Formula	Space group	Functional	Volume [Å³ per atom]
VFeRu2	Fm-3m	r2SCAN	13.3
Hf2Ga6C	Fm-3m	PET-OMat-S (machine-learned potential)	16.6